crystal; case; functional; remark; result
amorphous In-Zn oxide (In:Zn = 1:5); O atom (bonded to 3 In and 1 Zn at 2.07 to 2.20 Å), defect-free, quenched sample 2; r2SCAN; "such values missed their lab check; a learned potential made the glass"; "quadrupole coupling C_Q of ¹⁷O 2.78 MHz; field-gradient asymmetry η 0.29"
amorphous InGaZnO4 of low density (4.75 g/cm³); O atom (bonded to 1 In, 1 Ga and 1 Zn at 1.82 to 2.07 Å) (the lower in coupling of 2 such), defect-free, quenched sample 6; LAK on r2SCAN geometries; "such values missed their lab check; a learned potential made the glass"; quadrupole coupling C_Q of ¹⁷O 4.18 MHz
amorphous In-Zn mixed oxide with a molar In-to-Zn ratio of 2:1; O atom (bonded to 2 In and 1 Zn at 1.93 to 2.24 Å), undefected host, quenched structure no. 2; HSE06 on r2SCAN geometries; "such values missed their lab check; a learned potential made the glass"; quadrupole coupling C_Q of ¹⁷O 5.58 MHz
amorphous Ga-Zn mixed oxide with a molar Ga-to-Zn ratio of 1:1; "O atom (bonded to 1 Ga and 3 Zn; 3.61 Å from the defect) at interstitial H (charge -1; as a hydroxyl; nearest metals Ga at 2.2 Å, Ga at 2.4 Å, Zn at 2.4 Å, Zn at 2.6 Å and Zn at 2.7 Å)"; LAK on r2SCAN geometries; "such values missed their lab check; a learned potential made the glass; metals trap two of the electrons, and in HSE06 such forms are almost never as stable as charge +1; includes a lasting rearrangement of the glass"; quadrupole coupling C_Q of ¹⁷O -2.48 MHz